DFT results

## La2Ru3Pt (space group R-3m)
SevenNet-0 (machine-learned potential) results
ΔH$_{f}$: -0.39 eV atom⁻¹

## TeSnO$_{4}$ (space group #198)
r2SCAN results
conduction-band effective mass: 0.96 m₀

## MgZn$_{4}$S$_{3}$Se$_{2}$ (space group #160), uniaxially strained by +3.6% along [1$\bar{1}$00], zero transverse strain
HSE06 results
calculated band gap E$_{g}$: 2.43 eV

## Hf$_{4}$AsGeN$_{2}$ (space group #187)
LAK results
remark: doubtful: it includes the strain energy of another functional's geometry
ΔH$_{f}$: -1.16 eV atom⁻¹